Crystal  Space group  System  Functional  Remark  Result
Ca2SiGeO6  R-3m  2:2 superlattice  rigid-ion Morse (force field)  -  Hill shear modulus 117.4 GPa; modulus of elasticity (Hill average) 299.9 GPa; Voigt-Reuss-Hill Poisson ratio ν_VRH 0.277; longitudinal wave velocity of the polycrystalline aggregate 9.135 km s⁻¹; aggregate shear-wave velocity V_S 5.076 km s⁻¹; Θ_D (elastic) 779.0 K
Ti2Cu3Ag3  Pmm2  1:1 superlattice  PET-MAD-S 1.6 (machine-learned potential)  -  Hill shear modulus 45.11 GPa; modulus of elasticity (Hill average) 120.1 GPa; maximum zone-centre vibrational frequency of the computational cell 264.9 cm^-1; Voigt-Reuss-Hill Poisson ratio ν_VRH 0.331; longitudinal wave velocity of the polycrystalline aggregate 4.584 km s⁻¹; aggregate shear-wave velocity V_S 2.305 km s⁻¹
La4Se3S3  P-1  2:2 superlattice  PET-OMat-S (machine-learned potential)  -  Hill shear modulus 23.34 GPa; modulus of elasticity (Hill average) 61.30 GPa; Voigt-Reuss-Hill Poisson ratio ν_VRH 0.313; longitudinal wave velocity of the polycrystalline aggregate 4.101 km s⁻¹; aggregate shear-wave velocity V_S 2.140 km s⁻¹; Θ_D (elastic) 232.2 K
Fe3Pt4Ni  I4/mmm  -  MACE-MPA-0 (machine-learned potential)  -  Hill shear modulus 88.01 GPa; modulus of elasticity (Hill average) 231.7 GPa; C11 316.9 GPa; C12 186.3 GPa; C13 168.5 GPa; C33 239.4 GPa
Ba2H2O2BrCl  P3m1  1 + 1 superlattice  MACE-MPA-0 (machine-learned potential)  -  Hill shear modulus 9.44 GPa; modulus of elasticity (Hill average) 25.57 GPa; maximum zone-centre vibrational frequency of the computational cell 3631 cm^-1; Voigt-Reuss-Hill Poisson ratio ν_VRH 0.355; longitudinal wave velocity of the polycrystalline aggregate 3.373 km s⁻¹; aggregate shear-wave velocity V_S 1.600 km s⁻¹
NiPtGe4  P2/m  1:1 superlattice  SevenNet-0 (machine-learned potential)  -  Hill shear modulus 22.09 GPa; modulus of elasticity (Hill average) 62.11 GPa; maximum zone-centre vibrational frequency of the computational cell 245.9 cm^-1; Voigt-Reuss-Hill Poisson ratio ν_VRH 0.405; longitudinal wave velocity of the polycrystalline aggregate 3.975 km s⁻¹; aggregate shear-wave velocity V_S 1.585 km s⁻¹
ZnSiSbAs  I212121  1 + 1 superlattice  PET-OMat-S (machine-learned potential)  -  Hill shear modulus 34.67 GPa; modulus of elasticity (Hill average) 86.28 GPa; maximum zone-centre vibrational frequency of the computational cell 353.1 cm^-1; Voigt-Reuss-Hill Poisson ratio ν_VRH 0.244; longitudinal wave velocity of the polycrystalline aggregate 4.631 km s⁻¹; aggregate shear-wave velocity V_S 2.693 km s⁻¹
Cr4AlGa  P4/nmm  2:2 superlattice  PET-OMat-S (machine-learned potential)  -  Hill shear modulus 90.76 GPa; modulus of elasticity (Hill average) 210.6 GPa; Voigt-Reuss-Hill Poisson ratio ν_VRH 0.160; longitudinal wave velocity of the polycrystalline aggregate 5.805 km s⁻¹; aggregate shear-wave velocity V_S 3.693 km s⁻¹; Θ_D (elastic) 518.5 K
Nb4FeCu  P4/mbm  2 + 2 superlattice  SevenNet-l3i5 (machine-learned potential)  -  Hill shear modulus 36.81 GPa; modulus of elasticity (Hill average) 103.7 GPa; Voigt-Reuss-Hill Poisson ratio ν_VRH 0.408; longitudinal wave velocity of the polycrystalline aggregate 5.309 km s⁻¹; aggregate shear-wave velocity V_S 2.091 km s⁻¹; Θ_D (elastic) 279.2 K
HfZr3Ti3In  P-6m2  1 + 1 superlattice  PET-OMat-S (machine-learned potential)  -  Hill shear modulus 28.02 GPa; modulus of elasticity (Hill average) 76.35 GPa; C11 131.8 GPa; C12 84.93 GPa; C13 61.54 GPa; C33 151.7 GPa
Cr8InGa  P4/n  2:2 superlattice  PET-OMat-S (machine-learned potential)  -  Hill shear modulus 77.88 GPa; modulus of elasticity (Hill average) 205.4 GPa; Voigt-Reuss-Hill Poisson ratio ν_VRH 0.319; longitudinal wave velocity of the polycrystalline aggregate 6.098 km s⁻¹; aggregate shear-wave velocity V_S 3.144 km s⁻¹; Θ_D (elastic) 449.8 K
Y2AuZn  Pmma  -  MACE-MPA-0 (machine-learned potential)  -  Hill shear modulus 30.52 GPa; modulus of elasticity (Hill average) 79.66 GPa; Voigt-Reuss-Hill Poisson ratio ν_VRH 0.305; longitudinal wave velocity of the polycrystalline aggregate 3.723 km s⁻¹; aggregate shear-wave velocity V_S 1.971 km s⁻¹; Θ_D (elastic) 229.8 K
Mo6AlPt  Pm-3  1 + 1 superlattice  PET-MAD-S 1.6 (machine-learned potential)  -  Hill shear modulus 131.6 GPa; modulus of elasticity (Hill average) 328.8 GPa; maximum zone-centre vibrational frequency of the computational cell 330.6 cm^-1; Voigt-Reuss-Hill Poisson ratio ν_VRH 0.249; longitudinal wave velocity of the polycrystalline aggregate 6.035 km s⁻¹; aggregate shear-wave velocity V_S 3.488 km s⁻¹
Ti2TaNbBi2  P4mm  1:1 superlattice  PBEsol  -  Hill shear modulus 71.68 GPa; modulus of elasticity (Hill average) 182.2 GPa; maximum zone-centre vibrational frequency of the computational cell 263.4 cm^-1; Voigt-Reuss-Hill Poisson ratio ν_VRH 0.271; longitudinal wave velocity of the polycrystalline aggregate 4.489 km s⁻¹; aggregate shear-wave velocity V_S 2.516 km s⁻¹
CdHgTe2  P3m1  1:1 superlattice  r²SCAN  -  Hill shear modulus 13.47 GPa; modulus of elasticity (Hill average) 36.33 GPa; Voigt-Reuss-Hill Poisson ratio ν_VRH 0.349; longitudinal wave velocity of the polycrystalline aggregate 2.951 km s⁻¹; aggregate shear-wave velocity V_S 1.423 km s⁻¹; Θ_D (elastic) 145.0 K
Sr4GeSi3  Pmm2  -  PET-MAD-S 1.6 (machine-learned potential)  -  Hill shear modulus 33.29 GPa; modulus of elasticity (Hill average) 79.59 GPa; maximum zone-centre vibrational frequency of the computational cell 316.0 cm^-1; Voigt-Reuss-Hill Poisson ratio ν_VRH 0.195; longitudinal wave velocity of the polycrystalline aggregate 4.836 km s⁻¹; aggregate shear-wave velocity V_S 2.976 km s⁻¹
ZrTaC2  R-3m  2:2 superlattice  PET-OMAD-S (machine-learned potential)  -  Hill shear modulus 169.1 GPa; modulus of elasticity (Hill average) 415.9 GPa; Voigt-Reuss-Hill Poisson ratio ν_VRH 0.230; longitudinal wave velocity of the polycrystalline aggregate 6.784 km s⁻¹; aggregate shear-wave velocity V_S 4.017 km s⁻¹; Θ_D (elastic) 582.9 K
Sc2MnFeCoAl  P2_1/m  1:1 superlattice  PET-OMat-S (machine-learned potential)  -  Hill shear modulus 50.89 GPa; modulus of elasticity (Hill average) 127.0 GPa; Voigt-Reuss-Hill Poisson ratio ν_VRH 0.248; longitudinal wave velocity of the polycrystalline aggregate 5.344 km s⁻¹; aggregate shear-wave velocity V_S 3.092 km s⁻¹; Θ_D (elastic) 415.2 K
HfZrW2Si2  Fmm2  -  PET-OMat-S (machine-learned potential)  -  Hill shear modulus 104.8 GPa; modulus of elasticity (Hill average) 265.3 GPa; maximum zone-centre vibrational frequency of the computational cell 430.9 cm^-1; Voigt-Reuss-Hill Poisson ratio ν_VRH 0.266; longitudinal wave velocity of the polycrystalline aggregate 5.288 km s⁻¹; aggregate shear-wave velocity V_S 2.987 km s⁻¹
NiPtAl4  P4/mmm  1:1 superlattice  MACE-MPA-0 (machine-learned potential)  -  Hill shear modulus 44.24 GPa; modulus of elasticity (Hill average) 117.0 GPa; Voigt-Reuss-Hill Poisson ratio ν_VRH 0.323; longitudinal wave velocity of the polycrystalline aggregate 5.261 km s⁻¹; aggregate shear-wave velocity V_S 2.691 km s⁻¹; Θ_D (elastic) 353.4 K
CsNaZn2As2  P4mm  -  PET-OMat-S (machine-learned potential)  -  Hill shear modulus 11.96 GPa; modulus of elasticity (Hill average) 30.66 GPa; C11 62.69 GPa; C12 14.62 GPa; C13 10.37 GPa; C33 29.22 GPa
CdTiAlGa  Pmmm  3:3 superlattice  r²SCAN  doubtful: differences from other cells or methods may come from unequal k-meshes, smearings or other settings  Hill shear modulus 64.50 GPa; modulus of elasticity (Hill average) 160.5 GPa
Lu2TaNbO8  C2  1:1 superlattice  SevenNet-l3i5+D3(BJ) (machine-learned potential)  -  Hill shear modulus 69.42 GPa; modulus of elasticity (Hill average) 182.1 GPa; maximum zone-centre vibrational frequency of the computational cell 799.2 cm^-1; Voigt-Reuss-Hill Poisson ratio ν_VRH 0.311; longitudinal wave velocity of the polycrystalline aggregate 5.364 km s⁻¹; aggregate shear-wave velocity V_S 2.808 km s⁻¹
Ti3Mn3O  P31m  1:1 superlattice  MACE-MPA-0 (machine-learned potential)  -  Hill shear modulus 33.81 GPa; modulus of elasticity (Hill average) 89.96 GPa; maximum zone-centre vibrational frequency of the computational cell 372.1 cm^-1; Voigt-Reuss-Hill Poisson ratio ν_VRH 0.331; longitudinal wave velocity of the polycrystalline aggregate 5.227 km s⁻¹; aggregate shear-wave velocity V_S 2.629 km s⁻¹
Hg2SeS  P-4m2  2:2 superlattice  PBEsol  -  Hill shear modulus 14.79 GPa; modulus of elasticity (Hill average) 40.75 GPa; Voigt-Reuss-Hill Poisson ratio ν_VRH 0.378; longitudinal wave velocity of the polycrystalline aggregate 3.103 km s⁻¹; aggregate shear-wave velocity V_S 1.376 km s⁻¹; Θ_D (elastic) 153.7 K
Cd4MgHgSe4Te2  Pmn2_1  2:2 superlattice  PET-MAD-S 1.6 (machine-learned potential)  -  Hill shear modulus 15.00 GPa; modulus of elasticity (Hill average) 40.35 GPa; Voigt-Reuss-Hill Poisson ratio ν_VRH 0.345; longitudinal wave velocity of the polycrystalline aggregate 3.358 km s⁻¹; aggregate shear-wave velocity V_S 1.632 km s⁻¹; Θ_D (elastic) 174.5 K
LaYMnRh2  Pmmn  2:2 superlattice  PET-OMat-S (machine-learned potential)  -  Hill shear modulus 22.31 GPa; modulus of elasticity (Hill average) 61.20 GPa; Voigt-Reuss-Hill Poisson ratio ν_VRH 0.372; longitudinal wave velocity of the polycrystalline aggregate 3.784 km s⁻¹; aggregate shear-wave velocity V_S 1.709 km s⁻¹; Θ_D (elastic) 207.2 K
LaYNi2Au  Amm2  1:1 superlattice  PET-OMat-S (machine-learned potential)  -  Hill shear modulus 26.14 GPa; modulus of elasticity (Hill average) 70.53 GPa; maximum zone-centre vibrational frequency of the computational cell 196.4 cm^-1; Voigt-Reuss-Hill Poisson ratio ν_VRH 0.349; longitudinal wave velocity of the polycrystalline aggregate 3.586 km s⁻¹; aggregate shear-wave velocity V_S 1.727 km s⁻¹
V3Mo3Sn2  R32  1:1 superlattice  PET-MAD-S 1.6 (machine-learned potential)  -  Hill shear modulus 89.21 GPa; modulus of elasticity (Hill average) 229.2 GPa; maximum zone-centre vibrational frequency of the computational cell 257.4 cm^-1; Voigt-Reuss-Hill Poisson ratio ν_VRH 0.285; longitudinal wave velocity of the polycrystalline aggregate 5.750 km s⁻¹; aggregate shear-wave velocity V_S 3.155 km s⁻¹
TaPd5  C2/m  -  PET-OMAD-S (machine-learned potential)  -  Hill shear modulus 84.13 GPa; modulus of elasticity (Hill average) 222.4 GPa; maximum zone-centre vibrational frequency of the computational cell 216.4 cm^-1; Voigt-Reuss-Hill Poisson ratio ν_VRH 0.322; longitudinal wave velocity of the polycrystalline aggregate 4.899 km s⁻¹; aggregate shear-wave velocity V_S 2.512 km s⁻¹
SrInBi2  P4/mmm  -  PET-MAD-S 1.6 (machine-learned potential)  -  Hill shear modulus 12.62 GPa; modulus of elasticity (Hill average) 34.20 GPa; C11 51.43 GPa; C12 36.21 GPa; C13 31.05 GPa; C33 53.37 GPa
Mn2Al4GaGe  P-6m2  1:1 superlattice  PET-OMat-S (machine-learned potential)  -  Hill shear modulus 32.00 GPa; modulus of elasticity (Hill average) 87.35 GPa; maximum zone-centre vibrational frequency of the computational cell 333.0 cm^-1; Voigt-Reuss-Hill Poisson ratio ν_VRH 0.365